First-principles data

When CuS2 [P21] is calculated with PBE, the total magnetic moment per atom is 0.00 μB per atom.

When BiMnRh [F-43m] is calculated with r2SCAN, the density is 9.93 g/cm^3, the cohesive energy E_c is 3.85 eV atom⁻¹ and the N(E_F) is 0.548 per eV per atom.

When O25Pb7Si6Th3 [P1] is calculated with DD-r²SCANH with spin-orbit coupling, the bandgap difference (lowest direct − fundamental, DD-r2SCANH) is 0.22 eV.

When Nb9B2C8 [R-3m] is calculated with r2SCAN, the heat of formation is -0.65 eV atom⁻¹.

We ran GW (G₀W₀@HSE06) on AuInTe2 [Ibam] (start: HSE06) and found that its theoretical bandgap energy is 1.64 eV.

We ran r2SCAN on BeF4Mn [Cmcm] and found that its total magnetic moment per atom is 0.00 μB per atom.

We ran r²SCAN+rVV10 on NaRbTe [P63/mmc] and found that its theoretical bandgap energy is 2.33 eV.

When F6FeMn [P-1] is calculated with r2SCAN, the V/N is 12.3 Å^3/atom.

When CoHf2 [Fddd] (non-spin-polarized) is calculated with PBE, the heat of formation is -0.28 eV atom⁻¹.

When Mg2O7V2 [C2/m] is calculated with r2SCAN, the bulk modulus B is 114 GPa.

We ran r²SCAN+rVV10 on FTl [Pbcm] and found that its total magnetic moment per atom is 0.00 μB per atom.

When CrLa2MoO6 [P21/c] is calculated with r2SCAN, the density is 6.93 g/cm^3, the energy relative to competing phases is 47 meV atom⁻¹ and the cohesive energy E_c is 6.39 eV atom⁻¹.

When Ni2O6PbTe [Cmcm] is calculated with HSE06, the theoretical bandgap energy is 3.93 eV.

We ran r2SCAN on As4Au2Eu3Zn2 [P-3m1] (remark: the magnetic order is undecided) and found that its total magnetic moment per atom is 1.90 μB per atom.

When La3AuO4 [P4/mmm] is calculated with HSE06, the theoretical bandgap energy is 1.48 eV.

We ran r²SCAN+D4 on TeClF5 [P1] and found that its heat of formation is -1.93 eV atom⁻¹.